First-principles data

Si<sub>5</sub>C<sub>3</sub>Ge<sub>2</sub> in Cm by GFN1-xTB (tight binding) (remark: doubtful: this method may have relaxed the cell to another structure than the given one) => density of states within about 0.4 eV of the Fermi level 0.253 states/eV per atom
As<sub>2</sub>Se<sub>3</sub>, 2D sheet by PBE => electron affinity 4.36 eV
BN in P-6m2, 2D sheet, 2L by r2SCAN (remark: doubtful) => ionization energy 6.09 eV
Ru<sub>2</sub>CoNi<sub>3</sub>Al<sub>6</sub> in Cmmm by PBE => density of states within about 0.4 eV of the Fermi level 0.425 states/eV per atom